First-principles data

Crystal	Space group	Case	Theory	Remark	ΔHf [eV atom⁻¹]
BN4Sc2Y	I4/mmm	-	PET-OMAD-S (machine-learned potential)	-	-1.10
Ge4IrNiPd2	Pm	-	PBEsol	-	-0.43
Al6EuNi3	Pmmn	-	PBE+U	-	-0.49
Mo2ZrVSe8	P-3m1	-	MACE-MPA-0 (machine-learned potential)	doubtful: it includes the strain energy of another functional's geometry	-0.67
GeS4Sb2	-	two-dimensional (2D) nanosheet	MACE-MPA-0 (machine-learned potential)	-	-0.19
AlNTa	P4/nmm	-	PET-MAD-S 1.6 (machine-learned potential)	-	-0.73
CGeSe4	Cc	-	PBE	-	0.26
As4Mo5	I4/m	-	LDA	doubtful: it includes the strain energy of another functional's geometry	-0.31
BiNbTe5	Pm	-	r2SCAN	doubtful: it includes the strain energy of another functional's geometry	0.02
Al2O6PbSr	P4/mmm	-	r2SCAN	-	-2.47
La3GeI5	P-1	-	PET-OMAD-S (machine-learned potential)	-	-1.31
W3Ru	Pm-3n	-	PBEsol	-	0.09
ZrSiGe2	P3m1	-	PBEsol	-	0.32
PbS4Sc2	Pnma	-	PBE	-	-1.52
MoN2Nb	Pmm2	-	PBEsol	-	-0.97
ReS4W	P-6m2	-	rSCAN	doubtful: it includes the strain energy of another functional's geometry	-0.65